Calculated properties

formula  system  method  remark  shift of the electron barrier (positive if the effective work function rises) [eV]
O vacancy in amorphous HfO₂ stack with TiN(001) electrodes and 5.2 extra O per nm²  in a-HfO₂, 4.2 Å from the outermost atomic plane of the electrode at interface 1, coordinated by 4 Hf, 8.6×10¹³ cm⁻²  LAK  one site in one model; includes a wider rearrangement of the stack; only its sign was checked against measurements  -0.46